Computed values

Crystal	Functional	Remark	Standard deviation across sites adjacent to voids of the effective correlation energy U [eV]
an interstitial O2 molecule in amorphous In-Zn oxide (In:Zn = 1:2)	HISS	a learned potential made the glass; not checked against measurements, and a related check on crystals missed	0.68